Within transition-state theory on r²SCAN+rVV10, the reaction TiBr4 → TiBr3* + Br* on bare TiN(100) (1.16 nm² cell, gas at 10 Pa) (remark: this method missed its lab check on sticking probabilities) is found to have a Arrhenius activation energy of the reaction from the adsorbed state (250 °C) of 0.98 eV, a log10 of the prefactor of the reaction from the adsorbed state in s⁻¹ (250 °C) of 13.3, a log10 of the rate constant of the reaction from the adsorbed state in s⁻¹ (250 °C) of 3.8, a log10 of the reverse rate constant in s⁻¹ (250 °C) of 10.6 and a log10 of the forward rate per site in s⁻¹, ignoring the reverse reaction (250 °C) of 3.6.

The reaction O-[C3H9Si]* + Ru(EtCp)2 → O-Ru(EtCp)* + [C3H9Si]EtCp (Ru(EtCp)2 = bis(ethylcyclopentadienyl)ruthenium) at a full inhibitor layer of (dimethylamino)trimethylsilane (bound by SiMe3(NMe2) + H* → SiC3H9* + C2H7N; 3.1 per nm²) on hydroxyl-covered (-111) face of monoclinic-phase HfO2 with 2.3 singly coordinated and 2.3 bridging OH species per nm² (supercell area 1.31 nm², p_gas = 10 Pa) was studied in transition-state theory on HSE06-D3(BJ)//r²SCAN+rVV10 (remark: not checked against measurements; crowded by its periodic images; from a constrained structure, not a true saddle; with estimated vibrations), where its Arrhenius activation energy of the reaction from the adsorbed state (250 °C) equals 6.15 eV and its log10 of the rate constant of the reaction from the adsorbed state in s⁻¹ (250 °C) equals -46.1.

The reaction RuCpEt(CO)2 → Ru(C5H5)Et(CO)* + CO* (RuCpEt(CO)2 = dicarbonyl(cyclopentadienyl)(ethyl)ruthenium) at a full inhibitor layer of butanethiol (bound by BuSH → C4H9S* + ½ H2; 6.1 per nm²) on bare Cu(111) slab (supercell area 1.48 nm², p_gas = 10 Pa) was studied in transition-state theory on optB88-vdW//r²SCAN+rVV10 (remark: not checked against measurements; a surface atom is drawn up, over an unknown barrier; from a constrained structure, not a true saddle; its electronic state is in doubt; with estimated vibrations), where its Arrhenius activation energy of the reaction from the adsorbed state (250 °C) equals 3.57 eV, its log10 of the rate constant of the reaction from the adsorbed state in s⁻¹ (250 °C) equals -22.1 and its log10 of the reaction probability per collision (250 °C) equals -35.9.

The reaction Mo(CO)6 → Mo(CO)5* + CO at a full inhibitor layer of (dimethylamino)dimethyl(octyl)silane (bound by SiMe2(nOct)(NMe2) + H* → SiC10H23* + C2H7N; 2.8 per nm²), less one molecule per cell, on amorphous SiO2 with 4.1 OH per nm² (1.45 nm² cell, gas at 10 Pa) was studied in transition-state theory on HSE06-D3(BJ)//r²SCAN+rVV10 (remark: not checked against measurements; one patch of a glass that a learned potential made; the reference layer relaxed to a lower form; the slab has a lower form; with estimated vibrations), where its Arrhenius activation energy of the reaction from the adsorbed state (250 °C) equals 1.50 eV, its log10 of the rate constant of the reaction from the adsorbed state in s⁻¹ (250 °C) equals -2.5, its log10 of the reverse rate constant in s⁻¹ (250 °C) equals 5.1, its Arrhenius activation energy of desorption of the gaseous product (250 °C) equals 0.08 eV, its log10 of the rate constant of desorption of the gaseous product in s⁻¹ (250 °C) equals 12.7 and its log10 of the reaction probability per collision (250 °C) equals -14.7.